Formula	Symmetry	Functional	Result
Mg-Zr-Au compound MgZr2Au3	P4/mmm	vdW-DF3-opt2	near-Fermi-level density of states (DOS, window half-width ≈ 0.2 eV) 0.770 states/eV per atom
Mn-Pd-Ni compound Mn4Pd3Ni	Fmmm	PBEsol	unit-cell edge length a 5.751 angstrom; b lattice parameter 5.757 angstrom; cell length c 13.33 angstrom; D_calc 8.996 g cm⁻³; average nearest-neighbor distance 2.611 angstrom; average distance from Mn to its 12 nearest neighbors 2.712 angstrom